{"compound": "2H-stacked WSe2 (P63/mmc) in which zirconium substitutes for 4.17% of the tungsten atoms (impurity density 6.7×10²⁰ cm⁻³)", "system": "layered bulk, periodic dopants (q = 0), undoped r2SCAN+rVV10 cell, w/o SOC", "method": "r2SCAN on r2SCAN+rVV10 geometries", "remark": "the same calculation in HSE06 missed its lab check; the sampled k-points may miss some valleys", "conductivity effective mass of the undoped host with an equal hole concentration in jellium [m0]": 0.874, "unscreened free-carrier plasma energy of the dopant-free host under p-type jellium doping to the same carrier concentration [eV]": 1.46}
{"compound": "2H-stacked WSe2 (P63/mmc) in which hafnium substitutes for 4.17% of the tungsten atoms (impurity density 6.7×10²⁰ cm⁻³)", "system": "layered bulk, periodic dopants (q = 0), undoped r2SCAN+rVV10 cell, w/o SOC", "method": "LAK on r2SCAN+rVV10 geometries", "remark": "the same calculation in HSE06 missed its lab check", "rigid-band optical mass of the undoped host at the same hole density [m0]": 0.839, "unscreened plasma frequency ħω_p (rigid-band model of the undoped host, same hole density) [eV]": 1.49}
{"compound": "2H-MoSe2 (P63/mmc) with Sb on 6.25% of the Se sites (2.0×10²¹ cm⁻³)", "system": "bulk layered crystal, periodic array of neutral dopants, at the undoped r2SCAN+rVV10 lattice, no spin-orbit coupling", "method": "TASK on r2SCAN+rVV10 geometries", "remark": "the same calculation in HSE06 missed its lab check; the sampled k-points may miss some valleys", "conductivity effective mass of the undoped host with an equal hole concentration in jellium [m0]": 1.03, "unscreened free-carrier plasma energy of the dopant-free host under p-type jellium doping to the same carrier concentration [eV]": 1.64}
{"compound": "GaAlAs2 (P-4m2) with Be on 6.25% of the Ga sites (6.8×10²⁰ cm⁻³)", "system": "ordered alloy, periodic array of neutral dopants, at the undoped r2SCAN lattice, no spin-orbit coupling", "method": "TASK on r2SCAN geometries", "remark": "the same calculation in HSE06 missed its lab check", "rigid-band optical mass of the undoped host at the same hole density [m0]": 0.479, "unscreened plasma frequency ħω_p (rigid-band model of the undoped host, same hole density) [eV]": 1.40}
{"compound": "anatase TiO2 (I41/amd) containing 1.8×10²¹ cm⁻³ substitutional H on O sites (3.12% site fraction)", "system": "periodically repeated neutral dopants, lattice constants fixed at the undoped r2SCAN values, no SOC", "method": "TASK on r2SCAN geometries", "remark": "the same calculation in HSE06 missed its lab check", "electron optical mass (pristine host, rigid-band model, same carrier concentration) [m0]": 1.13, "unscreened plasma frequency ħω_p (rigid-band model of the undoped host, same electron density) [eV]": 1.50}
{"compound": "AlAs (F-43m) with Si on 1.56% of the Al sites (3.4×10²⁰ cm⁻³)", "system": "periodic array of neutral dopants, at the undoped r2SCAN lattice, no spin-orbit coupling", "method": "HSE06 on r2SCAN geometries", "remark": "this method missed its lab check", "electron optical mass (pristine host, rigid-band model, same carrier concentration) [m0]": 0.366, "unscreened plasma frequency ħω_p (rigid-band model of the undoped host, same electron density) [eV]": 1.13}
{"compound": "2H-stacked WS2 (P63/mmc) in which nitrogen substitutes for 1% of the sulfur atoms (impurity density 3.7×10²⁰ cm⁻³)", "system": "layered bulk, periodic dopants (q = 0), undoped r2SCAN+rVV10 cell, w/o SOC", "method": "r2SCAN on r2SCAN+rVV10 geometries", "remark": "the same calculation in HSE06 missed its lab check", "rigid-band optical mass of the undoped host at the same hole density [m0]": 0.712, "unscreened plasma frequency ħω_p (rigid-band model of the undoped host, same hole density) [eV]": 0.844}
{"compound": "2H-stacked WSe2 (P63/mmc) in which phosphorus substitutes for 2.08% of the selenium atoms (impurity density 6.7×10²⁰ cm⁻³)", "system": "layered bulk, periodic dopants (q = 0), undoped r2SCAN+rVV10 cell, w/o SOC", "method": "HSE06 on r2SCAN+rVV10 geometries", "remark": "this method missed its lab check; the sampled k-points may miss some valleys", "conductivity effective mass of the undoped host with an equal hole concentration in jellium [m0]": 0.757, "unscreened free-carrier plasma energy of the dopant-free host under p-type jellium doping to the same carrier concentration [eV]": 1.11}
{"compound": "heavily Sb-doped Si3Ge (P-4m2) with 0.521% substitution on the Si sublattice (1.9×10²⁰ cm⁻³)", "system": "ordered-alloy crystal, periodically repeated neutral dopant, C2v site next to 2 Si and 2 Ge, fixed undoped r2SCAN cell, no spin–orbit coupling", "method": "r²SCAN", "remark": "the same calculation in HSE06 missed its lab check; another form is close in energy, and other methods may prefer it; the sampled k-points may miss some valleys", "electron optical mass in the jellium-doped pure host at equal carrier density [m0]": 0.451, "unscreened plasma energy ħω_p of the undoped host at the same electron density in jellium [eV]": 0.759}
{"compound": "2H-stacked MoTe2 (P63/mmc) in which bromine substitutes for 1.56% of the tellurium atoms (impurity density 4.1×10²⁰ cm⁻³)", "system": "bulk van der Waals crystal, ordered neutral dopants, lattice fixed at undoped-host r2SCAN+rVV10 values, 3m site, without spin-orbit coupling", "method": "LAK on r2SCAN+rVV10 geometries", "remark": "the same calculation in HSE06 missed its lab check; another form is close in energy, and other methods may prefer it; the sampled k-points may miss some valleys", "electron optical mass in the jellium-doped pure host at equal carrier density [m0]": 0.578, "unscreened plasma energy ħω_p of the undoped host at the same electron density in jellium [eV]": 0.983}
{"compound": "Zn-doped AlP (F-43m, 3.8×10²⁰ cm⁻³, 1.56% of Al sites substituted)", "system": "periodically repeated neutral dopants, lattice constants fixed at the undoped r2SCAN values, no SOC", "method": "LAK on r2SCAN geometries", "remark": "the same calculation in HSE06 missed its lab check", "rigid-band optical mass of the undoped host at the same hole density [m0]": 0.660, "unscreened plasma frequency ħω_p (rigid-band model of the undoped host, same hole density) [eV]": 0.891}
{"compound": "AlSb (space group F-43m) doped with Ge to 1.1×10²¹ cm⁻³ (6.25% substitution of Sb)", "system": "ordered doping with neutral centers, lattice parameters constrained to undoped r2SCAN+rVV10 values, excluding spin-orbit coupling", "method": "HSE06 on r2SCAN geometries", "remark": "this method missed its lab check", "rigid-band optical mass of the undoped host at the same hole density [m0]": 0.437, "unscreened plasma frequency ħω_p (rigid-band model of the undoped host, same hole density) [eV]": 1.84}
{"compound": "2H-stacked MoSe2 (P63/mmc) in which rhenium substitutes for 4.17% of the molybdenum atoms (impurity density 6.7×10²⁰ cm⁻³)", "system": "layered bulk, periodic dopants (q = 0), undoped r2SCAN+rVV10 cell, w/o SOC", "method": "r2SCAN on r2SCAN+rVV10 geometries", "remark": "the same calculation in HSE06 missed its lab check; the sampled k-points may miss some valleys", "electron optical mass in the jellium-doped pure host at equal carrier density [m0]": 0.673, "unscreened plasma energy ħω_p of the undoped host at the same electron density in jellium [eV]": 1.17}
{"compound": "heavily Ga-doped Si3Ge (P-4m2) with 0.694% substitution on the Si sublattice (2.5×10²⁰ cm⁻³)", "system": "ordered-alloy crystal, periodically repeated neutral dopant, C2v site next to 2 Si and 2 Ge, fixed undoped r2SCAN cell, no spin–orbit coupling", "method": "TASK on r2SCAN geometries", "remark": "the same calculation in HSE06 missed its lab check; another form is close in energy, and other methods may prefer it", "rigid-band optical mass of the undoped host at the same hole density [m0]": 0.286, "unscreened plasma frequency ħω_p (rigid-band model of the undoped host, same hole density) [eV]": 1.10}
{"compound": "heavily Be-doped GaAlAs2 (P-4m2) with 3.12% substitution on the Al sublattice (3.4×10²⁰ cm⁻³)", "system": "neutral dopants arranged periodically in an ordered alloy, fixed undoped r2SCAN cell, without spin-orbit interaction", "method": "TASK on r2SCAN geometries", "remark": "the same calculation in HSE06 missed its lab check", "rigid-band optical mass of the undoped host at the same hole density [m0]": 0.464, "unscreened plasma frequency ħω_p (rigid-band model of the undoped host, same hole density) [eV]": 1.01}
{"compound": "2H-stacked WSe2 (P63/mmc) in which bromine substitutes for 2.08% of the selenium atoms (impurity density 6.7×10²⁰ cm⁻³)", "system": "layered bulk, periodic dopants (q = 0), undoped r2SCAN+rVV10 cell, w/o SOC", "method": "LAK on r2SCAN+rVV10 geometries", "remark": "the same calculation in HSE06 missed its lab check", "electron optical mass (pristine host, rigid-band model, same carrier concentration) [m0]": 0.568, "unscreened plasma frequency ħω_p (rigid-band model of the undoped host, same electron density) [eV]": 1.28}
{"compound": "GaP (space group F-43m) doped with S to 1.5×10²¹ cm⁻³ (6.25% substitution of P)", "system": "periodically repeated neutral dopants, lattice constants fixed at the undoped r2SCAN values, no SOC", "method": "TASK on r2SCAN geometries", "remark": "the same calculation in HSE06 missed its lab check; the sampled k-points may miss some valleys", "electron optical mass in the jellium-doped pure host at equal carrier density [m0]": 0.395, "unscreened plasma energy ħω_p of the undoped host at the same electron density in jellium [eV]": 2.32}
{"compound": "Si-doped GaP (F-43m, 7.7×10²⁰ cm⁻³, 3.12% of P sites substituted)", "system": "periodically repeated neutral dopants, lattice constants fixed at the undoped r2SCAN values, no SOC", "method": "HSE06 on r2SCAN geometries", "remark": "this method missed its lab check", "rigid-band optical mass of the undoped host at the same hole density [m0]": 0.451, "unscreened plasma frequency ħω_p (rigid-band model of the undoped host, same hole density) [eV]": 1.54}
{"compound": "2H-stacked MoTe2 (P63/mmc) in which tantalum substitutes for 2% of the molybdenum atoms (impurity density 2.6×10²⁰ cm⁻³)", "system": "layered bulk, periodic dopants (q = 0), undoped r2SCAN+rVV10 cell, w/o SOC", "method": "r2SCAN on r2SCAN+rVV10 geometries", "remark": "the same calculation in HSE06 missed its lab check; the sampled k-points may miss some valleys", "conductivity effective mass of the undoped host with an equal hole concentration in jellium [m0]": 1.31, "unscreened free-carrier plasma energy of the dopant-free host under p-type jellium doping to the same carrier concentration [eV]": 0.523}
{"compound": "R-3c α-Ga2O3 with 1.04% Cl_O (Cl concentration 6.5×10²⁰ cm⁻³)", "system": "periodically repeated neutral dopants, lattice constants fixed at the undoped r2SCAN values, no SOC", "method": "TASK on r2SCAN geometries", "remark": "the same calculation in HSE06 missed its lab check", "electron optical mass (pristine host, rigid-band model, same carrier concentration) [m0]": 0.388, "unscreened plasma frequency ħω_p (rigid-band model of the undoped host, same electron density) [eV]": 1.52}